| Crystal | System | Theory | Remark | Forward barrier [eV] |
|---|---|---|---|---|
| near-interface dangling-bond defect on a C atom bonded to three Si atoms, in SiO2 on the polar (0001)/(000-1) surfaces of 4H-SiC | 0.8 Å into the 4H-SiC from interface 2, the C face, (000-1), of 4H-SiC against SiO2, total charge 0, reaction: C• + H2S → C-SH + H | HISS | one path at one site in one model; the bonds that change differ from those named; not checked against measurements | 2.34 |